First-principles data

MACE-MPA-0 (machine-learned potential) run on monoclinic Ti2CoIrRh2 (space group P2/c) finished: energy of formation = -0.59 eV/atom
MACE-MPA-0 (machine-learned potential) run on rhombohedral Cd2HgZn2Se5 (space group R3m) finished: energy of formation = -0.56 eV/atom
HSE06 run on orthorhombic Sr2Ca2S3O (space group Imm2) finished: energy of formation = -2.32 eV/atom
PET-OMat-S (machine-learned potential) run on MgRh2Zn2 (space group P4/mbm) finished: energy of formation = -0.39 eV/atom
LDA run on monoclinic Ca2SnSiO6 (space group C2/m) (remark: doubtful: it includes the strain energy of another functional's geometry) finished: energy of formation = -2.92 eV/atom
MS-B86bl run on tetragonal DyCuSb2 (space group P4/nmm) (remark: doubtful: it includes the strain energy of another functional's geometry) finished: energy of formation = -0.69 eV/atom
MS0 run on Hf3Sn5B4N4 (space group Cm) (remark: doubtful: it includes the strain energy of another functional's geometry) finished: energy of formation = -0.12 eV/atom
PBEsol run on orthorhombic MnAl (space group Pmma) finished: energy of formation = -0.22 eV/atom; vs measured: MnAl (phase not stated): formation enthalpy -43.4 kJ/mol
r2SCAN+SOC run on monoclinic Ag8SbAsP (space group C2) (remark: doubtful: it includes the strain energy of another functional's geometry) finished: energy of formation = 0.12 eV/atom
vdW-DF-C09 run on tetragonal Ca4PtAu (space group P4/mmm) finished: energy of formation = -0.60 eV/atom
LDA run on rhombohedral BaPdAg2 (space group R-3m) (remark: doubtful: it includes the strain energy of another functional's geometry) finished: energy of formation = -0.21 eV/atom
PBEsol run on YFeSi (space group P4/nmm) finished: energy of formation = -0.70 eV/atom
r2SCAN run on Fe7InN2 (space group Fm-3m) finished: energy of formation = 0.00 eV/atom
PBEsol run on tetragonal VRu2Zn (space group P4/mmm) finished: energy of formation = -0.22 eV/atom
HSE06 run on tetragonal MgSc2Pt2 (space group P4/mbm) (remark: doubtful: it includes the strain energy of another functional's geometry) finished: energy of formation = -1.14 eV/atom
PBEsol run on trigonal Au2In6Sn (space group P-3m1) finished: energy of formation = -0.14 eV/atom